Simulation summary

compound & case & method & remark & relative energy of the initial state (zero: separated neutral site and H$_{2}$ gas molecule) [eV] & energy change from the isolated neutral site and gaseous H$_{2}$ to the final state [eV] \\
\hline
ordinary Hf–O bond near the interface between the HfO$_{2}$ film and the In-terminated InAs(001) surface & 3.2 Å into the amorphous HfO2 from interface 1, the upper cation-terminated (001) face of InAs against HfO2, total charge 0, reaction: among the atoms of Hf-O + H2, a step that breaks In-O, In-O, O-Hf, O-Hf, Hf-O and H-H and forms In-O, In-H, O-Hf, O-H, O-Hf, Hf-O and Hf-O & r²SCAN+rVV10 & one path at one site in one model; not checked against measurements & 0.23 & 0.55 \\